- TlCu(CO3)(OH) (space group P63/m): r2SCAN+rVV10 hole mass (in the ab plane) 9.9 m_e, hole mass (along c) 1.9 m_e
- RbNb3O6(TeO3)2 (space group Pbcm): r2SCAN hole mass (along a) 2.1 m_e, hole mass (along b) 8.9 m_e
- YbYS3 (space group Cmcm): r2SCAN hole mass (along c) 1.2 m_e, hole mass (along a) 2.3 m_e, hole mass (along b) 5.4 m_e
- BiGa2Al(BO3)4 (space group C2): r2SCAN hole mass (along b) 1.6 m_e, hole mass (at 16° from [10−1]) 1.6 m_e, hole mass (at 4° from [101]) 4.3 m_e
- ErOBr (space group P4/nmm): r2SCAN+rVV10 hole mass (in the ab plane) 2.2 m_e, hole mass (along c) 1.1 m_e
- C14H10CoN8O2 (space group C2/m): r2SCAN+rVV10 hole mass (along b) 26 m_e
- strontium stannate (SrSnO3) (space group C2/c): r2SCAN hole mass (at 2° from [101]) 4.7 m_e, hole mass (along b) 9.2 m_e, hole mass (at 22° from c) 21 m_e
- K3TmV2O8 (space group P-3m1): r2SCAN hole mass (in the ab plane) 3.1 m_e, hole mass (along c) 3.5 m_e